crystal; symmetry; system; method; result
Hf1 Mg2 Rh4 Zr1; P4/mmm, #123; -; r2SCAN; "lattice parameter a 4.488 Å; c 6.348 Å"
Y5ZrN6; C2/m; C substituting for N (site 1 of 2), 1 in 18; r2SCAN; "lattice parameter a 5.933 Å; cell length b 10.27 Å; c 5.931 Å; average distance from the dopant site to its 6 nearest neighbors 2.422 Å; ΔV/V (per-atom volumes) 0.793 %"